Calculations on an isolated neutral Cr–Nb atom pair (lowest electronic state found, head-on collision, by centre-of-mass energy) with scalar-relativistic CCSD(T) (remark: not checked against measurements) yield a distance of closest approach (at 30 eV) of 1.200 Å, a distance of closest approach (at 100 eV) of 0.991 Å, a distance of closest approach (at 300 eV) of 0.796 Å, a distance of closest approach (at 1000 eV) of 0.585 Å and a distance of closest approach (at 3000 eV) of 0.4048 Å.

Calculations on the ligand transfer F* + TiCl4 → Cl* + TiFCl3, which hands Cl to a top La atom (originally bonded to 9 F) on (0001)-oriented LaF$_3$ surface (1.33 nm² cell) with r2SCAN+rVV10 (remark: other bonds change too) yield a zero-point correction to the reaction energy (from the separated reactants to the separated products) of 0.01 eV.